DFT results

Formula & Case & Theory & Remark & Result \\
\hline
H/Si(110) surface, H-covered everywhere but the reaction site & reaction SiH3* → SiH* + H2(g) (elimination from an adsorbed fragment; the group's H leaves with one of its own H atoms) at two bonded surface atoms (Ge-SiH3 and Ge-H), surface supercell of 1.25 nm² & transition-state theory on ωB97M-V//r2SCAN+rVV10 & not checked against measurements & lg(k/s⁻¹) at 400 °C -2.8; lg(k/s⁻¹) at 600 °C 0.9; lg(k/s⁻¹) at 800 °C 3.3; lg(k/s⁻¹) at 1000 °C 4.9 \\
alpha-cristobalite SiO2 (101) surface, single silanol coverage 4.9 /nm² & reaction O-SiH2(NEt2)* → O-SiH2(NHEt)* + CH2=CH2 (alkene elimination; following O-H* + SiH2(NEt2)2 → O-SiH2(NEt2)* + HNEt2; the grafted Si is bonded to one O of the surface), surface supercell of 1.63 nm² & rev-vdW-DF2//r2SCAN+rVV10 & not checked against measurements & activation barrier 1.93 eV; E_a,rev (from adsorbed products) 1.03 eV \\
peroxide defect (q = +2) formed by hole self-trapping in amorphous In-Ga oxide with In:Ga = 1:5 & on atoms within a few Å of an O site at the top of the valence band, originally bonded to Ga at 1.77 Å, Ga at 1.81 Å, Fermi level at the conduction band minimum, against the perfect film & HSE06 & a learned potential made the glass; not checked against measurements, and a related check on crystals missed; one site in one model & formation energy in charge state +2 3.95 eV \\
dissociation of adsorbed H2O into adsorbed OH and H on Ru(0001) & - & r2SCAN+rVV10//rev-vdW-DF2 & the same calculation in rev-vdW-DF2 missed its lab check & forward activation barrier from the adsorbed reactant 0.87 eV; transition-state energy referenced to the vapor-phase reactant 0.12 eV \\
the reaction Ti(N(CH3)2)3(Cp)* → Ti(N(CH3)2)2(Cp)* + N(CH3)2* on Al-terminated Al3Ti(110) & - & RPBE//rev-vdW-DF2 & this method puts whole depositions too far uphill & reaction energy at infinite separation of the adsorbed species -1.04 eV \\
GaN (P63mc) with Se on 1.39% of the N sites (6.1×10²⁰ cm⁻³) & periodic array of neutral dopants, at the undoped r2SCAN lattice, no spin-orbit coupling & LAK on r2SCAN geometries & the same calculation in HSE06 missed its lab check & ΔE_BM (pristine host, rigid-band model, equal electron density) 1.049 eV; rigid-band conductivity effective mass of the pure host at the same free-electron density 0.373 m0; ħω_p (unscreened, undoped host in the RBA, equal electron density) 1.50 eV \\
F diffusion along the Σ5 (310)[001] symmetric tilt grain boundary in bcc Mo & - & r2SCAN & this method missed its lab check & ΔE for moving the solute from its most stable bulk Mo site to the segregation site (negative = downhill) -2.37 eV \\
monoclinic (P21/c) ZrO2 with Y on 6.25% of the cation sites, Ge on 3.12% of the cation sites and compensating vacancies on 1.56% of the O sites & stress-free, one quasi-random Zr29Y2GeO63 cell & r2SCAN & not checked against measurements & tr(ε_∞)/3 4.72 \\